First-principles data

compound  space group  theory  remark  Ti2TaNi–Ti2TaCo mixing energy (P4/mmm endmembers as reference) [meV per atom]
Ti4Ta2CoNi  P4/mmm, no. 123  vdW-DF2  doubtful: it includes the strain energy of another functional's geometry  -1.124